Calculated properties

compound	case	functional	remark	quadrupole coupling C_Q of ⁷¹Ga [MHz]	field-gradient asymmetry η
Ga-Zn-O in the amorphous phase (Ga:Zn at. ratio 5:1)	Ga atom (with a share of the trapped electrons; neighbours O at 1.80, 1.90 and 1.96 Å; nearest metal Ga at 2.35 Å; 1.77 Å from the defect) at an O vacancy holding one H (charge -1; as H on metal; the missing O was bonded to 3 Ga; nearest metals Ga at 1.8 Å, Ga at 1.8 Å, Ga at 1.9 Å, Zn at 3.6 Å and Ga at 3.6 Å)	LAK on r2SCAN geometries	such values missed their lab check; a learned potential made the glass; metals trap two of the electrons	-28.3	0.59